Computed values

compound, system, functional, remark, result
"F⁻-mediated Si–N bond scission in aqueous solution at a SiF-NH vertex of the Si4(NH)6 cage (silicon nitride cluster model, H on the other vertices)", "1 M etchant, 3 more waters treated explicitly, associative channel", LC-ωPBE-D3(BJ)/SMD//B3LYP-D4, this method missed its lab check, "Gibbs energy of the reactant complex relative to the separated reactants (25 °C) 29.2 kJ/mol; Gibbs energy of the first transition state relative to the separated reactants (Si-F forms, 25 °C) 61.1 kJ/mol; Gibbs energy of the first intermediate relative to the separated reactants (adduct, 25 °C) 28.4 kJ/mol; Gibbs energy of the second transition state relative to the separated reactants (H transfer, 25 °C) 43.5 kJ/mol; Gibbs energy of the second intermediate relative to the separated reactants (adduct, 25 °C) 42.1 kJ/mol; Gibbs energy of the product complex relative to the separated reactants (25 °C) -56.7 kJ/mol"
aqueous cleavage of the Ge-O bond of GeH2(SiH3)-OH (a cluster model of SiGe) by OH⁻, "1 M etchant, 3 more waters treated explicitly, associative channel", ωB97M-V/SMD//B3LYP-D4, this method missed its lab check, "Gibbs energy of the reactant complex relative to the separated reactants (25 °C) 15.4 kJ/mol; Gibbs energy of the first transition state relative to the separated reactants (Ge-O forms and H transfer, 25 °C) 39.2 kJ/mol; Gibbs energy of the intermediate relative to the separated reactants (adduct, 25 °C) 30.8 kJ/mol; Gibbs energy of the second transition state relative to the separated reactants (Ge-O breaks and H transfer, 25 °C) 38.4 kJ/mol; Gibbs energy of the product complex relative to the separated reactants (25 °C) 18.1 kJ/mol"
the aqueous oxidation of the Ge-Ge bond of GeH3-GeH3 (a cluster model of germanium) by peracetic acid, "3 further explicit waters, etchant at 1 mol/L, one-step oxidation", r²SCAN-D4/SMD//B3LYP-D4, this method missed its lab check, "Gibbs energy of the reactant complex relative to the separated reactants (25 °C) 24.5 kJ/mol; Gibbs energy of the transition state relative to the separated reactants (2 Ge-O bonds form, Ge-Ge breaks and O-O breaks, 25 °C) 96.2 kJ/mol; Gibbs energy of the product complex relative to the separated reactants (25 °C) -324.1 kJ/mol"
"aqueous cleavage of the Zn-O bond of Zn(OH)(H2O)2-OGa(OH)2(H2O) (a cluster model of an oxide of In, Ga, Zn or Sn, such as IGZO or ITO) by F⁻", "with 3 extra explicit water molecules and 1 M etchant, route where the new group first attaches to the metal", ωB97M-V/SMD//B3LYP-D4, "this method missed its lab check; includes the metal's uptake of water; the metal may hold too few waters; forms with a further bridge, which can be much lower, were left out", "Gibbs energy of the reactant complex relative to the separated reactants (25 °C) 8.0 kJ/mol; Gibbs energy of the first transition state relative to the separated reactants (Zn-F forms, 25 °C) 23.6 kJ/mol; Gibbs energy of the intermediate relative to the separated reactants (with the bond whole and a new group other than water on the metal, 25 °C) -3.8 kJ/mol; Gibbs energy of the second transition state relative to the separated reactants (Zn-O breaks, 25 °C) 25.7 kJ/mol; Gibbs energy of the product complex relative to the separated reactants (25 °C) 14.0 kJ/mol"